We ran HSE06 ΔSCF on r2SCAN geometries on B on Si's site in Si2N2O (space group Cmc21) (charge -1, atom: N with 1 B at 1.61 Å and 2 Si at 1.71 Å, 1.6 Å from the defect) (remark: such values missed their lab check) and found that its core-level N 1s binding-energy shift (relative to the perfect crystal) is -1.30 eV.

We ran ωB97M-V//r2SCAN+rVV10 on the reaction AlCl* + F* + HCl(g) → AlCl2* + HF(g) at a top Al atom (originally bonded to 3 O and 3 F) on fluorinated α-Al2O3(0001) with 15.3×10¹⁴ F/cm² (surface unit cell of 1.37 nm²) (remark: not checked against measurements; a state may be metastable) and found that its reaction energy of the ligand's uptake is 1.25 eV.

We ran transition-state theory on rev-vdW-DF2//r2SCAN+rVV10 on the reaction HfCp2Me2 → Hf(C5H5)2Me* + Me* (HfCp2Me2 = bis(cyclopentadienyl)dimethylhafnium) at a full inhibitor layer of aniline (bound by aniline → C6H6N* + ½ H2; 2.0 per nm²), less one molecule per cell, on clean W(110) (1.48 nm² surface unit cell, gas-phase pressure of 10 Pa) (remark: not checked against measurements; with estimated vibrations) and found that its log10 of the forward rate per site in s⁻¹, ignoring the reverse reaction (250 °C) is 4.1.

We ran r2SCAN+rVV10 on wurtzite-structure GaN containing 8.33 at.% magnesium and 8.33 at.% zirconium relative to total cations (no applied stress, one SQS realization with cell contents Ga40Mg4Zr4N48, uniformly poled (one domain)) and found that its clamped-ion piezoelectric constant e33 is -0.85 C/m², its internal-strain part of the piezoelectric constant e33 is 2.10 C/m² and its clamped-ion elastic constant C33 is 418 GPa.

We ran r2SCAN on r2SCAN+rVV10 geometries on the reaction Si-O + HF → Si-F + H-O of one molecule with one Si-O bond in amorphous Si4O5N2 (at one 1.62 Å bond picked as typical, with the attacked Si bonded to 4 O, and the leaving O to 2 Si at an angle of 131° to the bond) (remark: not checked against measurements; a learned potential made the glass) and found that its energy of the molecule beside the bond before it reacts (relative to the free gas and the empty glass) is -0.36 eV.

We ran rev-vdW-DF2//r2SCAN+rVV10 on the etch step (*Si)GeH(OH)2 + HF(g) → *SiH + GeHF(OH)2(g) (HF breaking the last Ge-Si back bond) on Si(111) with every top Si atom bearing a single H (surface unit cell of 1.15 nm²) (remark: r2SCAN+rVV10 missed its lab check on barriers) and found that its activation barrier (from the adsorbed state) is 1.83 eV, its transition-state energy (relative to the separated reactants) is 1.32 eV and its reverse barrier (from the adsorbed products) is 1.72 eV.

When the reaction N-H* + MoO2Cl2 → N-MoO2Cl* + HCl at a full inhibitor layer of butyltrihydroxysilane (bound by Si(nBu)(OH)3 + NH2* → SiC4H11O3* + NH3; 3.4 per nm²), less one molecule per cell, on amorphous Si3N4, surface groups: 4.3 NH2/nm² + 4.3 NH/nm² (1.16 nm² surface unit cell) is calculated with ωB97M-V//r2SCAN+rVV10 (remark: not checked against measurements; an unconfirmed saddle; its edge-sharing tetrahedra may be unusually reactive; one patch of a glass that a learned potential made; the reference layer relaxed to a lower form; the slab has a lower form), the transition-state energy (relative to the separated reactants) is -0.95 eV and the activation barrier (from the adsorbed state) is 0.44 eV.

When a S dopant on an O site next to a vacancy on the O sublattice in quartz (SiO2) (space group No. 154) (N↑ − N↓ equivalent to 1 μB at q = +1 and 0 μB at q = 0, higher-lying local minimum at q = 0) is calculated with DFT (r2SCAN) (remark: one charge is never the lowest (negative U); this method missed its lab check), the transition level above valence band (+1/0) is 4.04 eV and the transition level below conduction band (+1/0) is 2.57 eV.